PBE0-D3(BJ)/SMD//B3LYP-D4 gives the wet-etch step hydrolysing the Ge-H bond of GeH2(GeH3)-H (Ge cluster model) with water and assisting H3PO4 (adduct-free direct pathway, 1 M etchant, 3 added explicit waters) (remark: this method missed its lab check; the change with temperature is unreliable; ωB97M-V's barriers for Ge and SiGe are far above those from measured etch rates) a log10 of the pseudo-first-order Eyring rate constant per bond in s⁻¹ at 80 °C and 1 mol/L etchant of -10.3 and a log10 of the pseudo-first-order Eyring rate constant per bond in s⁻¹ at 160 °C and 1 mol/L etchant of -7.7.
r²SCAN+rVV10 predicts that the etch step *Zr + *OH + HCl(g) → *Zr-Cl + H2O(g) (HCl turning OH into H2O; once the site has reacted with 1 HCl) on bare monoclinic ZrO2(001) (1.07 nm² cell) (remark: the reference surface relaxed to a lower form; the surface is metastable, as it has a lower form) has a calculated thin-slab bandgap (before the etch step, surface states included) of 3.98 eV and a calculated band gap Eg of the thin slab after reaction (surface states included, any gas-phase product removed) of 3.98 eV.
r²SCAN with HSE06 band edges predicts that the Ru(Mg) defect in MgAl2O4 spinel (under the most favourable growth conditions for the dopant, Δμ_Ru = 0 eV and Δμ_Mg = -4.45 eV relative to the elemental phases) (remark: the defect may not keep this charge in a larger cell; an unsure finite-size correction; not checked against measurements) has a formation energy at the VBM for charge state -3 of 23.22 eV.
DFT (r2SCAN) gives an ordered substitutional alloy with As occupying 1/16 of the Ru sites in Ru (P63/mmc) (charge-neutral Ru15As cell with P-6m2 symmetry, under [0001] uniaxial tensile stress, remaining stresses zero) (remark: run without spin, though a magnetic state lies lower at the highest stress) a deformation energy ΔE at 11.1% strain in tension of 189.8 meV per atom, a deformation energy ΔE at 12.5% strain in tension of 227.4 meV per atom and a deformation energy ΔE at 15% strain in tension of 291.4 meV per atom.
r²SCAN+rVV10 gives a single Ni adatom at a B step (with a triangular microfacet) of Au(111) (remark: this method missed its lab check on barriers; the adatom is metastable, as it's lower once it enters or rearranges the surface) a terrace hopping barrier, upper terrace of 0.113 eV, a migration barrier along the step bottom, by hopping of 0.302 eV, an activation energy for hopping down over the step edge, starting at the upper edge of 0.438 eV, a saddle-point energy for hopping down the step relative to the terrace-diffusion saddle point of 0.263 eV, a step-descent barrier by exchange, from the upper step edge of 0.106 eV and an Ehrlich–Schwoebel barrier for exchange (step-descent saddle energy minus terrace saddle energy) of -0.068 eV.
LC-ωPBE-D3(BJ)/SMD//B3LYP-D4 predicts that the aqueous Si(OH)F2-GeH3 + OH⁻ reaction (Si–Ge cleavage, SiGe cluster model) (with 3 extra explicit water molecules and 1 M etchant, via an associative route) (remark: this method missed its lab check) has a Gibbs free energy of the reactant complex relative to the separated reactants at 25 °C of -26.3 kJ mol⁻¹, a first transition-state Gibbs energy referenced to infinitely separated reactants (silicon–oxygen bond formation and 2 hydrogen transfers, 25 °C) of 21.4 kJ mol⁻¹, a free energy of intermediate 1 (adduct) at 25 °C with respect to the separated reactants of -46.1 kJ mol⁻¹, a Gibbs energy at 25 °C of the second transition state, where the silicon–germanium bond breaks, referenced to infinitely separated reactants of 1.5 kJ mol⁻¹, a Gibbs free energy change at 25 °C from the separated reactants to the second intermediate, with the bond broken and a new group bonded to the central atom of -25.9 kJ mol⁻¹ and a ΔG(TS3, H transfer) vs. separated reactants at 25 °C of -25.9 kJ mol⁻¹.
r²SCAN+rVV10 predicts that the band of the O-H stretch of weakly hydrogen-bonded OH bonded to three La (the lower in wavenumber of 2 such; one mode per cell) at the reacting site before the step O-H* + MoO2Cl2 → O-MoO2Cl* + HCl on hydroxylated hexagonal La2O3(0001) surface with 10.0 OH/nm² (1.2 nm² supercell) (remark: one of several forms of this termination) has a mean length of the bonds involved in the stretch of 0.966 angstrom, a Cartesian IFC between the bonded atoms in the bond direction of 47.5 eV/Å² and a H···O H-bond distance of 2.22 angstrom.
r²SCAN+rVV10 gives the band of the O-H stretch of weakly hydrogen-bonded OH bonded to Si (one mode per cell) at the reacting site after the step O-HfCl3* + glycol → O-HfCl2(OCH2CH2OH)* + HCl (earlier: HfCl4 binds at O-H and loses Cl as HCl) on low-cristobalite SiO2(101) (single-silanol coverage: 4.9 nm⁻²) (1.6 nm² supercell) (remark: such values missed their lab check in r2SCAN+rVV10; the product may have lower forms; rough for a hydrogen-bonded group) an anharmonic vibrational frequency in the Morse approximation of 3553 cm⁻¹.
hybrid DFT (HSE06) gives the Si(Ge)-F(O) complex in α-quartz GeO2 (P3121) (charge 0, spin 1/2, about C1 symmetry, nucleus: Ge with 3 O at 1.77 to 1.78 Å, with the most spin) (remark: this charge is never the stable one; the isotropic part lacks core polarization) an isotropic hyperfine coupling A_iso of the ⁷³Ge nucleus of -769 MHz and a ⁷³Ge axial hyperfine parameter b (defined by A∥ = a + 2b) of -19.9 MHz.
r²SCAN with HSE06 band edges predicts that the Ti(Zn) defect in S3 Se1 Zn4 (P-43m) (atomically ordered alloy) (remark: such peaks were too low in GaN; this method missed its lab check on levels) has a vertical emission energy for radiative hole capture by the 0 state of 1.43 eV.
r²SCAN on HSE06 geometries gives the V(Ga)-O(P) complex in zinc-blende GaP (F-43m) (charge -1, spin 1/2, about C1 symmetry, nucleus: Ga with 4 P at 2.34 to 2.38 Å, 2.34 Å from the atom with the most spin) a N↑ − N↓ in the atom's Voronoi cell of 0.004 electrons.
G0W0@ωB97X-D3(BJ)//ωB97X-D3(BJ) gives gaseous Si(OH)(OtBu)2 (name: bis(tert-butoxo)(hydroxo)silicon) (remark: not checked against measurements) a negative of the energy of occupied level 7 relative to vacuum, counted from the highest, degenerate levels grouped of 12.6 eV, a negative of the energy of occupied level 8 relative to vacuum, counted from the highest, degenerate levels grouped of 12.9 eV, a negative of the energy of occupied level 9 relative to vacuum, counted from the highest, degenerate levels grouped of 13.1 eV, a negative of the energy of occupied level 10 relative to vacuum, counted from the highest, degenerate levels grouped of 13.1 eV, a negative of the energy of occupied level 11 relative to vacuum, counted from the highest, degenerate levels grouped of 13.3 eV and a negative of the energy of occupied level 12 relative to vacuum, counted from the highest, degenerate levels grouped of 13.6 eV.
DFT (r2SCAN) gives an O atom (bonded to 1 In and 2 Ga; 2.74 Å from the defect) (the higher in shift of 2 such) at interstitial H (charge -1; as H on metal; nearest metals In at 1.9 Å, In at 2.0 Å, Ga at 3.0 Å, Ga at 3.2 Å and In at 3.4 Å) in a-InGaZnO (In:Ga:Zn = 2:3:1) (remark: not checked against measurements; a learned potential made the glass; the structure isn't a minimum in HSE06; usually not the lowest form at this charge; without the cell's charged background, about 0.2 eV higher per unit of positive charge; with the core hole its sign may differ) an initial-state O 1s core-level binding energy shift relative to the O average in the defect-free film of 0.25 eV and a change in the atom's initial-state O 1s binding energy on introducing the defect of 0.21 eV.
DFT (r2SCAN) gives Pb-doped In2O3 (Ia-3, 6.25% of In sites substituted, 1.9×10²¹ cm⁻³) (neutral impurity under periodic boundary conditions, site surrounded by 6 O, site-symmetry group 2, cell held at the undoped r2SCAN lattice, without spin-orbit coupling) (remark: not checked against measurements; another form is close in energy, and other methods may prefer it; its carriers are neither clearly free nor bound; the conduction band edge is ill-defined) a shift of the lowest majority-spin component of the split CBM relative to the undoped CBM of -0.482 eV, a majority-spin spectral weight of the lowest CBM sublevel of 85 %, a change in energy on doping of the second-lowest component of the split majority-spin conduction band edge of 1.629 eV and a w2 of the split conduction band minimum (majority spin) of 14 %.
DFT (r2SCAN) predicts that Pt on Al's site in wurtzite AlN (P63mc) (net spin 1 μB at charge -2 and 0 μB at charge -3) (remark: such values missed their lab check) has an energy released on relaxing charge state -2 from the equilibrium geometry of charge state -3 to its own of 0.88 eV, a Huang–Rhys factor S for relaxation in charge state -2 from the geometry of charge state -3 of 48, an effective phonon energy ħΩ in charge state -2, along the -2/-3 configuration coordinate of 15 meV, an energy released on relaxing charge state -3 from the equilibrium geometry of charge state -2 to its own of 0.92 eV, a Huang–Rhys factor S for relaxation in charge state -3 from the geometry of charge state -2 of 42 and an effective phonon energy ħΩ in charge state -3, along the -2/-3 configuration coordinate of 18 meV.
RPBE on rescaled rev-vdW-DF2 geometries predicts that outward diffusion of N at the stepped Mo(321) surface (the most weakly bound atom of an adsorbed layer of 5.4 N atoms/nm² (3 per cell), with the others left on the surface, from its most stable site up to 2.15 Å deep to that on the surface) (remark: not checked against measurements; a whole plane shifted sideways, so it may depend on the slab's size; the highest saddle may be that of a move along the surface; the saddle leads to a state with another adatom moved; not the effective barrier, as the route passes a lower minimum that would trap the atom) has a transition-state energy relative to the initial state, excluding zero-point energy of 0.51 eV.
ωB97M-V/C-PCM//B3LYP-D4 predicts that the reaction in water with reactants CH3COOH and Si(OH)3(OSiF3) and products SiF3(OC(O)(CH3)) and Si(OH)4 (non-ionized species at 1 mol·L⁻¹ in pure water, solvent not modeled explicitly) (remark: checked against only a few measurements) has a free energy of reaction ΔGr (T = 25 °C) of 40.5 kJ mol⁻¹.
hybrid DFT (HSE06) gives Tc substituting for Ga in monoclinic gallium(III) oxide (charge +2, spin 1, on the Ga site with 6 O at a mean 2.00 Å, about C1 symmetry, nucleus: Ga with 4 O at 1.81 to 1.93 Å, 3.4 Å from the atom with the most spin) (remark: the isotropic part lacks core polarization) an isotropic hf interaction constant a of ⁶⁹Ga of 25.1 MHz and an anisotropic part (A∥ − a_iso)/2 of the ⁶⁹Ga hyperfine interaction of 2.16 MHz.
DFT (r2SCAN) gives P on Ru's site in amorphous Ru80P20 (mean over sites) (remark: not checked against measurements; a learned potential made the glass) an E_f of the substitutional defect relative to bulk P and bulk Ru of -0.86 eV.
optB88-vdW on rev-vdW-DF2 geometries predicts that an ordered monolayer of the alcohol C4H10O (R-OH → RO* + ½ H2, R = butyl) on unmodified copper (100) (Γ = 5.26 molecules nm⁻², 2/cell) (remark: this kind of calculation missed its lab check; such changes were mostly too negative; noisy by about 0.05 eV) has a ΔΦ of -1.25 eV.
HSE06 ΔSCF on r²SCAN geometries predicts that a Zn atom (neighbours O at 1.92, 1.97, 1.97 and 2.04 Å; nearest metal Zn at 2.67 Å; 3.81 Å from the defect) at interstitial H (charge +1; as a hydroxyl; nearest metals Ga at 2.4 Å, In at 2.6 Å, Zn at 2.9 Å, In at 3.1 Å and In at 3.2 Å) in amorphous In-Ga-Zn oxide (In:Ga:Zn = 5:1:6) (remark: not checked against measurements; a learned potential made the glass; without the cell's charged background, about 0.2 eV higher per unit of positive charge) has a Zn 2p XPS binding energy shift vs. the mean over Zn atoms in the defect-free film of 0.07 eV.
hybrid DFT (HSE06) gives a Ga vacancy near the SiO2 interface on both polar faces of GaN (in GaN, 3.9 Å from interface 2 (GaN (000-1), N face, against SiO2), 4 N neighbours) (remark: one site in one model; shallow levels aren't counted; the defect moves or rebonds away from this site) an equilibrium trap charge state with the Fermi level at Ev of GaN of 4 e and a thermodynamically stable charge state at EF = E_CBM in GaN of -3 e.
DFT (r2SCAN) gives the Au(Si) defect in 3C-SiC (F-43m) (N↑ − N↓ equivalent to 3 μB at q = 0 and 2 μB at q = -1) (remark: the spin is unsure; from an extrapolated curve; such barriers missed their lab check, and real ones can be far lower) a classical barrier for electron capture at charge state 0 (configuration-coordinate diagram) of 0.03 eV and a classical hole trapping barrier from configuration-coordinate potential energy curves, defect charge -1 before capture of 1.40 eV.
ωB97M-V/SMD//B3LYP-D4 predicts that aqueous HF-assisted peracetic acid oxidation of the Si-Si bond of SiH(OH)2-SiH3, a cluster model for silicon (stepwise oxidation mechanism, with 3 additional explicit waters, etchant as a preformed complex at 1 M) (remark: this method missed its lab check) has a reactant complex (RC) electronic energy relative to infinitely separated reactants of -49.0 kJ mol⁻¹, an electronic energy of TS1 (Si–O bond formation and H transfer) relative to the separated reactants of 2.6 kJ mol⁻¹, an electronic energy of the first intermediate (adduct) relative to the separated reactants of -2.6 kJ mol⁻¹, a relative electronic energy of TS2 (H transfer, separated reactants as zero) of -0.8 kJ mol⁻¹, an electronic energy of the addition intermediate Int2 relative to the separated-reactant asymptote of -20.1 kJ mol⁻¹ and an electronic energy of the third transition state relative to the separated reactants (2 Si-O bonds form, Si-Si breaks and O-O breaks) of 18.7 kJ/mol.